Simulation summary

Compound, Space group, Theory, Remark, Mixing energy relative to ZrNbSb and ZrNbBi in the I4/mmm structure [meV/atom]
Bi3Nb4SbZr4, "Amm2, orthorhombic", r²SCAN, doubtful: the cell and its end members may not have kept one structure, 4.833
BiNb2SbZr2, "Cmcm, orthorhombic", BEEF-vdW, doubtful: it includes the strain energy of another functional's geometry, 8.355